Simulation summary

- N2H4(ads) on Ru(0001) (1.9 CH3C5H4/nm² preadsorbed), in-plane cell area 1.59 nm²: rev-vdW-DF2 net Bader charge of the adsorbate 0.08 e, change in surface work function after adsorption -0.09 eV, highest harmonic vibrational frequency of the adsorbate 3375 1/cm
- CH3CHI on Ir(111) with 4.8 preadsorbed I atoms per nm², in-plane cell area 1.03 nm²: rev-vdW-DF2 (remark: an adsorbed state may be short-lived) net Bader charge of the adsorbate 0.01 e, change in surface work function after adsorption 0.09 eV, highest harmonic vibrational frequency of the adsorbate 3014 1/cm
- Ag(111) with adsorbed O3 and no other surface species or termination layer, adsorbed as the whole molecule, 0.87 per square nanometre: r2SCAN+rVV10 net Bader charge of the adsorbate -0.98 e, Φ(with adsorbate) − Φ(without adsorbate) 0.54 eV
- cyclo[CCHCHCHCHCH] adsorbed on Si-terminated tetragonal WSi2(112) precovered with 14.5 Si per nm², in-plane cell area 1.24 nm²: rev-vdW-DF2 (remark: the surface itself rearranges; the layer rearranges into a lower form than its reference; the search may have missed a lower arrangement of the layer) net Bader charge of the adsorbate -0.66 e, change in surface work function after adsorption -0.49 eV, highest harmonic vibrational frequency of the adsorbate 3100 1/cm
- MoOCl4 adsorbed on Si-terminated Mo3Si(110) with 8.9 × 10¹⁴ atoms/cm² of predeposited Si, in-plane cell area 1.35 nm²: rev-vdW-DF2 (remark: an adsorbed state may be short-lived; it may split as it lands) net Bader charge of the adsorbate -2.00 e, change in surface work function after adsorption 0.38 eV, highest harmonic vibrational frequency of the adsorbate 679 1/cm
- C2H4 on GaN(0001), top Ga atoms three-quarters OH-terminated and one-quarter H2O-terminated, adsorbed as the whole molecule, 0.95 per square nanometre: r2SCAN+rVV10 (remark: the slab has an unscreened polarization field; the surface is metastable, as it has a lower form) net Bader charge of the adsorbate 0.02 e, VL shift upon adsorption -0.05 eV
- HBr on AlN(10-10) with full NH2 coverage of the top Al atoms and full H coverage of the top N atoms (one per atom), adsorbed as the whole molecule, 1.08 per square nanometre: r2SCAN+rVV10 (remark: at best metastable, as a reacted form is lower in r2SCAN+rVV10) net Bader charge of the adsorbate -0.01 e, VL shift upon adsorption -0.11 eV
- ClF3 adsorbed on monolayer WSe2 (freestanding), adsorbed as the whole molecule, 0.66 per square nanometre: r2SCAN+rVV10 net Bader charge of the adsorbate -0.23 e, VL shift upon adsorption 0.52 eV
- atomic Br adsorbed on Al-terminated γ-TiAl(110) precovered with 7.3 Br per nm², 1.37 nm² cell: rev-vdW-DF2 (remark: the surface itself rearranges; an adsorbed state may be short-lived; the layer has a lower arrangement that the search missed; may include a further rebuilding of the surface) net Bader charge of the adsorbate -0.74 e, change in surface work function after adsorption 0.03 eV, highest harmonic vibrational frequency of the adsorbate 183 1/cm
- Al(CH3)* on Rh(100): rev-vdW-DF2 net Bader charge of the adsorbate 1.25 e, adsorption-induced work function change at a coverage of one adsorbate per 1.16 nm² -0.15 eV, highest harmonic vibrational frequency of the adsorbate 3024 1/cm